SrCuInSe3 [Cmcm]
functional: r2SCAN meta-GGA
ΔHf: -1.07 eV per atom

TaNi5 [Cmmm]
functional: HSE06 hybrid DFT
calculated electronic band gap: 0.00 eV

TaIr2Cu [P4/mmm]
functional: r2SCAN meta-GGA
DOS within ~0.4 eV of EF: 0.262 states/eV per atom

NbW3S5Te3 [P3m1], Sb substituting for Te (site 1 of 3), 1 in 12
functional: rev-vdW-DF2
DOS within ~0.4 eV of EF: 0.396 states/eV per atom

Mo6C5 [C2/m]
functional: PET-MAD-S 1.6 (machine-learned potential)
volume per atom: 11.4 Å3/atom

WO2Cl2 (tungsten dichloride dioxide) [Cc]
functional: rVV10
volume per atom: 20.9 Å3/atom

InGaAsSb [P1], neutral As monovacancy (next to 3 Ga and 1 In), 32-atom supercell, referenced to the pure elements
functional: r2SCAN meta-GGA
remark: doubtful: a label or description may not fit the structure that was computed
defect formation energy: 2.88 eV

V2PdCu [P4/mmm], Zn dopant on a Cu site, 1-in-8 replacement
functional: r2SCAN meta-GGA
lattice constant a: 3.631 Å
lattice parameter c: 3.990 Å
mean dopant–neighbour distance over the 12 closest atoms: 2.673 Å
ΔV_atom/V_atom: 0.469 %

La4SnSbSe2 [P2/m], neutral Sn monovacancy, 32-site supercell
functional: optPBE-vdW
DOS within ~0.4 eV of EF: 0.546 states/eV per atom

RhPt3Pd3 [R-3]
functional: r²SCAN+SOC
DOS within ~0.4 eV of EF: 1.487 states/eV per atom

ordered AlP0.5As0.5 [R-3m]
functional: PET-OMAD-S (machine-learned potential)
ΔHf: -0.30 eV per atom

D011 nickel trialuminide
functional: r2SCAN meta-GGA
lattice constant a: 6.612 Å
unit-cell edge length b: 7.279 Å
lattice parameter c: 4.761 Å
experimental value: a = 6.61 Å (ε, oP16, on the paper's own axes)

Zn2SnSiAs4 [I-42m], (100) surface, 14.2 Å film
functional: r2SCAN meta-GGA
ionisation energy: 5.25 eV

SrAu3Si2 [P-1], Sn substituting for Si (6-fold site), 1 in 8
functional: PET-MAD-S 1.6 (machine-learned potential)
substitution energy E_sub: -0.06 eV

CdHg2SeTe2 [Cmc21]
functional: r2SCAN meta-GGA
lattice constant a: 13.63 Å
unit-cell edge length b: 7.857 Å
lattice parameter c: 7.454 Å
theoretical density: 7.056 g/cm³
average nearest-neighbour interatomic distance: 2.730 Å
minimum interatomic distance: 2.660 Å

LiScAuAl [F-43m]
functional: HSE06 hybrid DFT
calculated minimum vertical band gap: 1.489 eV